{"compound": "MgAlSi", "space_group": "Pnma", "method": "TASK", "remark": "not checked against measurements", "specific Sharvin conductance, (111) plane [×10¹⁵ S/m²]": 0.532, "mean ballistic G/A, averaged over all planes [×10¹⁵ S/m²]": 0.476}
{"compound": "LaPtAl", "space_group": "Pnma", "system": "r2SCAN structure, axes b < a < c", "method": "r2SCAN", "specific Sharvin conductance, (001) plane [×10¹⁵ S/m²]": 0.210, "specific Sharvin conductance, (100) plane [×10¹⁵ S/m²]": 0.262, "specific Sharvin conductance, (010) plane [×10¹⁵ S/m²]": 0.253, "specific Sharvin conductance, (110) plane [×10¹⁵ S/m²]": 0.275, "specific Sharvin conductance, (101) plane [×10¹⁵ S/m²]": 0.245, "specific Sharvin conductance, (011) plane [×10¹⁵ S/m²]": 0.246}
{"compound": "KHg2-type SrAl2", "system": "r2SCAN structure, axes a < c < b", "method": "HSE06", "specific Sharvin conductance, (001) plane [×10¹⁵ S/m²]": 0.0964, "specific Sharvin conductance, (100) plane [×10¹⁵ S/m²]": 0.161, "specific Sharvin conductance, (010) plane [×10¹⁵ S/m²]": 0.0905, "specific Sharvin conductance, (110) plane [×10¹⁵ S/m²]": 0.149, "specific Sharvin conductance, (101) plane [×10¹⁵ S/m²]": 0.150, "specific Sharvin conductance, (011) plane [×10¹⁵ S/m²]": 0.0986}
{"compound": "AgSbTe2", "space_group": "R-3m", "system": "r2SCAN structure", "method": "HSE06", "remark": "without dispersion, so weakly bound layers or chains may lie too far apart; the lattice has imaginary phonons at 295 K in one or more functionals", "specific Sharvin conductance, (0001) plane [×10¹⁵ S/m²]": 0.0548, "specific Sharvin conductance, (10-10) plane [×10¹⁵ S/m²]": 0.0551, "specific Sharvin conductance, (11-20) plane [×10¹⁵ S/m²]": 0.0543, "specific Sharvin conductance, (10-11) plane [×10¹⁵ S/m²]": 0.0543}
{"compound": "Zr2Ir", "space_group": "I4/mcm", "system": "r2SCAN structure", "method": "r2SCAN + SOC", "remark": "the lattice has imaginary phonons at 295 K in one or more functionals", "specific Sharvin conductance, (001) plane [×10¹⁵ S/m²]": 0.482, "specific Sharvin conductance, (100) plane [×10¹⁵ S/m²]": 0.471, "specific Sharvin conductance, (110) plane [×10¹⁵ S/m²]": 0.472, "specific Sharvin conductance, (101) plane [×10¹⁵ S/m²]": 0.502, "specific Sharvin conductance, (111) plane [×10¹⁵ S/m²]": 0.498}
{"compound": "Pd2B", "space_group": "Pnnm", "system": "r2SCAN structure, axes c < a < b", "method": "r2SCAN + SOC", "specific Sharvin conductance, (111) plane [×10¹⁵ S/m²]": 0.553}
{"compound": "TaNiP2", "space_group": "Pnma", "system": "r2SCAN structure, axes b < a < c", "method": "LAK", "specific Sharvin conductance, (001) plane [×10¹⁵ S/m²]": 0.230, "specific Sharvin conductance, (100) plane [×10¹⁵ S/m²]": 0.319, "specific Sharvin conductance, (010) plane [×10¹⁵ S/m²]": 0.296, "specific Sharvin conductance, (110) plane [×10¹⁵ S/m²]": 0.304, "specific Sharvin conductance, (101) plane [×10¹⁵ S/m²]": 0.313, "specific Sharvin conductance, (011) plane [×10¹⁵ S/m²]": 0.294}
{"compound": "TiPt8", "space_group": "I4/mmm", "method": "TASK", "remark": "not checked against measurements", "specific Sharvin conductance, (001) plane [×10¹⁵ S/m²]": 1.02, "specific Sharvin conductance, (100) plane [×10¹⁵ S/m²]": 0.948, "specific Sharvin conductance, (110) plane [×10¹⁵ S/m²]": 0.938, "specific Sharvin conductance, (101) plane [×10¹⁵ S/m²]": 1.02, "specific Sharvin conductance, (111) plane [×10¹⁵ S/m²]": 1.02, "mean ballistic G/A, averaged over all planes [×10¹⁵ S/m²]": 0.984}
{"compound": "NiSi", "space_group": "Pmmn", "system": "with the a axis shorter than b", "method": "HSE06", "remark": "not checked against measurements", "specific Sharvin conductance, (001) plane [×10¹⁵ S/m²]": 0.592, "specific Sharvin conductance, (100) plane [×10¹⁵ S/m²]": 0.509, "specific Sharvin conductance, (010) plane [×10¹⁵ S/m²]": 0.491, "specific Sharvin conductance, (110) plane [×10¹⁵ S/m²]": 0.504, "specific Sharvin conductance, (101) plane [×10¹⁵ S/m²]": 0.572, "specific Sharvin conductance, (011) plane [×10¹⁵ S/m²]": 0.554}
{"compound": "Chevrel-phase Mo3S4", "system": "r2SCAN structure", "method": "PBEsol", "specific Sharvin conductance, (0001) plane [×10¹⁵ S/m²]": 0.230, "specific Sharvin conductance, (10-10) plane [×10¹⁵ S/m²]": 0.217, "specific Sharvin conductance, (11-20) plane [×10¹⁵ S/m²]": 0.217, "specific Sharvin conductance, (10-11) plane [×10¹⁵ S/m²]": 0.220}
{"compound": "Heusler LiAg2In", "space_group": "Fm-3m", "method": "r2SCAN", "remark": "not checked against measurements", "specific Sharvin conductance, (001) plane [×10¹⁵ S/m²]": 0.800, "specific Sharvin conductance, (110) plane [×10¹⁵ S/m²]": 0.771, "specific Sharvin conductance, (111) plane [×10¹⁵ S/m²]": 0.796, "mean ballistic G/A, averaged over all planes [×10¹⁵ S/m²]": 0.787}
{"compound": "Ni3Sn", "space_group": "Pmmn", "system": "r2SCAN structure, axes a < c < b", "method": "PBEsol", "specific Sharvin conductance, (111) plane [×10¹⁵ S/m²]": 0.755}
{"compound": "MgNi2Sn", "space_group": "Fm-3m", "method": "TASK", "remark": "not checked against measurements", "specific Sharvin conductance, (001) plane [×10¹⁵ S/m²]": 0.897, "specific Sharvin conductance, (110) plane [×10¹⁵ S/m²]": 0.909, "specific Sharvin conductance, (111) plane [×10¹⁵ S/m²]": 0.929, "mean ballistic G/A, averaged over all planes [×10¹⁵ S/m²]": 0.910}
{"compound": "Ti2P", "space_group": "P-62m", "system": "r2SCAN structure", "method": "r2SCAN", "specific Sharvin conductance, (0001) plane [×10¹⁵ S/m²]": 0.339, "specific Sharvin conductance, (10-10) plane [×10¹⁵ S/m²]": 0.372, "specific Sharvin conductance, (11-20) plane [×10¹⁵ S/m²]": 0.370, "specific Sharvin conductance, (10-11) plane [×10¹⁵ S/m²]": 0.354}
{"compound": "α′-Ag3In", "space_group": "Pm-3m", "system": "r2SCAN structure", "method": "HSE06", "specific Sharvin conductance, (001) plane [×10¹⁵ S/m²]": 0.783, "specific Sharvin conductance, (110) plane [×10¹⁵ S/m²]": 0.839, "specific Sharvin conductance, (111) plane [×10¹⁵ S/m²]": 0.826}
{"compound": "Hf5Sn3", "space_group": "P63/mcm", "system": "r2SCAN structure", "method": "HSE06", "specific Sharvin conductance, (0001) plane [×10¹⁵ S/m²]": 0.331, "specific Sharvin conductance, (10-10) plane [×10¹⁵ S/m²]": 0.219, "specific Sharvin conductance, (11-20) plane [×10¹⁵ S/m²]": 0.218, "specific Sharvin conductance, (10-11) plane [×10¹⁵ S/m²]": 0.302}
{"compound": "Hf3Au2Al", "space_group": "Fd-3m", "system": "r2SCAN structure", "method": "r2SCAN", "specific Sharvin conductance, (001) plane [×10¹⁵ S/m²]": 0.247, "specific Sharvin conductance, (110) plane [×10¹⁵ S/m²]": 0.246, "specific Sharvin conductance, (111) plane [×10¹⁵ S/m²]": 0.246}
{"compound": "Ca5Pd6Ge6", "space_group": "Im-3m", "system": "r2SCAN structure", "method": "r2SCAN", "specific Sharvin conductance, (001) plane [×10¹⁵ S/m²]": 0.350, "specific Sharvin conductance, (110) plane [×10¹⁵ S/m²]": 0.358, "specific Sharvin conductance, (111) plane [×10¹⁵ S/m²]": 0.326}
{"compound": "MnP-type ZrTe", "space_group": "Pnma", "system": "r2SCAN structure, axes b < c < a", "method": "r2SCAN", "specific Sharvin conductance, (001) plane [×10¹⁵ S/m²]": 0.147, "specific Sharvin conductance, (100) plane [×10¹⁵ S/m²]": 0.182, "specific Sharvin conductance, (010) plane [×10¹⁵ S/m²]": 0.203, "specific Sharvin conductance, (110) plane [×10¹⁵ S/m²]": 0.203, "specific Sharvin conductance, (101) plane [×10¹⁵ S/m²]": 0.162, "specific Sharvin conductance, (011) plane [×10¹⁵ S/m²]": 0.193}
{"compound": "Ni2SbTe2", "space_group": "P63/mmc", "system": "r2SCAN structure", "method": "LAK", "remark": "without dispersion, so weakly bound layers or chains may lie too far apart", "specific Sharvin conductance, (0001) plane [×10¹⁵ S/m²]": 0.163, "specific Sharvin conductance, (10-10) plane [×10¹⁵ S/m²]": 0.396, "specific Sharvin conductance, (11-20) plane [×10¹⁵ S/m²]": 0.395, "specific Sharvin conductance, (10-11) plane [×10¹⁵ S/m²]": 0.389}
{"compound": "LaAuCd", "space_group": "P-62m", "system": "r2SCAN structure", "method": "r2SCAN + SOC", "specific Sharvin conductance, (0001) plane [×10¹⁵ S/m²]": 0.500, "specific Sharvin conductance, (10-10) plane [×10¹⁵ S/m²]": 0.355, "specific Sharvin conductance, (11-20) plane [×10¹⁵ S/m²]": 0.354, "specific Sharvin conductance, (10-11) plane [×10¹⁵ S/m²]": 0.488}
{"compound": "LiPtGa2", "space_group": "Fm-3m", "system": "r2SCAN structure", "method": "PBEsol", "specific Sharvin conductance, (001) plane [×10¹⁵ S/m²]": 0.680, "specific Sharvin conductance, (110) plane [×10¹⁵ S/m²]": 0.665, "specific Sharvin conductance, (111) plane [×10¹⁵ S/m²]": 0.687}
{"compound": "NiAs-type NiBi", "system": "r2SCAN structure", "method": "HSE06", "specific Sharvin conductance, (0001) plane [×10¹⁵ S/m²]": 0.777, "specific Sharvin conductance, (10-10) plane [×10¹⁵ S/m²]": 0.810, "specific Sharvin conductance, (11-20) plane [×10¹⁵ S/m²]": 0.834, "specific Sharvin conductance, (10-11) plane [×10¹⁵ S/m²]": 0.787}
{"compound": "Ca2Rh5B4", "space_group": "Fmmm", "system": "r2SCAN structure, axes a < b < c", "method": "HSE06", "specific Sharvin conductance, (111) plane [×10¹⁵ S/m²]": 0.388}
{"compound": "Mo3NiB3", "space_group": "Cmcm", "system": "r2SCAN structure, axes a < b < c", "method": "LAK", "specific Sharvin conductance, (111) plane [×10¹⁵ S/m²]": 0.506}
{"compound": "SrAu3Ge", "space_group": "P4/nmm", "system": "r2SCAN structure", "method": "r2SCAN + SOC", "specific Sharvin conductance, (001) plane [×10¹⁵ S/m²]": 0.503, "specific Sharvin conductance, (100) plane [×10¹⁵ S/m²]": 0.442, "specific Sharvin conductance, (110) plane [×10¹⁵ S/m²]": 0.399, "specific Sharvin conductance, (101) plane [×10¹⁵ S/m²]": 0.521, "specific Sharvin conductance, (111) plane [×10¹⁵ S/m²]": 0.491}
{"compound": "La3Pt4Zn4", "space_group": "Immm", "system": "r2SCAN structure, axes a < b < c", "method": "r2SCAN + SOC", "specific Sharvin conductance, (111) plane [×10¹⁵ S/m²]": 0.424}
{"compound": "FeSi-type PtGa", "system": "r2SCAN structure", "method": "LAK", "specific Sharvin conductance, (001) plane [×10¹⁵ S/m²]": 0.272, "specific Sharvin conductance, (110) plane [×10¹⁵ S/m²]": 0.271, "specific Sharvin conductance, (111) plane [×10¹⁵ S/m²]": 0.276}
{"compound": "YMgAg", "space_group": "P-62m", "system": "r2SCAN structure", "method": "PBEsol", "specific Sharvin conductance, (0001) plane [×10¹⁵ S/m²]": 0.609, "specific Sharvin conductance, (10-10) plane [×10¹⁵ S/m²]": 0.324, "specific Sharvin conductance, (11-20) plane [×10¹⁵ S/m²]": 0.327, "specific Sharvin conductance, (10-11) plane [×10¹⁵ S/m²]": 0.586}
{"compound": "La3Ga4Cl", "space_group": "I4/mcm", "system": "r2SCAN structure", "method": "r2SCAN", "specific Sharvin conductance, (001) plane [×10¹⁵ S/m²]": 0.229, "specific Sharvin conductance, (100) plane [×10¹⁵ S/m²]": 0.195, "specific Sharvin conductance, (110) plane [×10¹⁵ S/m²]": 0.185, "specific Sharvin conductance, (101) plane [×10¹⁵ S/m²]": 0.225, "specific Sharvin conductance, (111) plane [×10¹⁵ S/m²]": 0.212}
{"compound": "W2N", "space_group": "I41/amd", "method": "PBEsol", "remark": "not checked against measurements; the lattice has imaginary phonons at 295 K in one or more functionals", "specific Sharvin conductance, (001) plane [×10¹⁵ S/m²]": 0.820, "specific Sharvin conductance, (100) plane [×10¹⁵ S/m²]": 0.944, "specific Sharvin conductance, (110) plane [×10¹⁵ S/m²]": 0.938, "specific Sharvin conductance, (101) plane [×10¹⁵ S/m²]": 0.938, "specific Sharvin conductance, (111) plane [×10¹⁵ S/m²]": 0.940, "mean ballistic G/A, averaged over all planes [×10¹⁵ S/m²]": 0.922}
{"compound": "L12 TiPt3", "space_group": "Pm-3m", "system": "r2SCAN structure", "method": "r2SCAN", "specific Sharvin conductance, (001) plane [×10¹⁵ S/m²]": 0.195, "specific Sharvin conductance, (110) plane [×10¹⁵ S/m²]": 0.210, "specific Sharvin conductance, (111) plane [×10¹⁵ S/m²]": 0.213}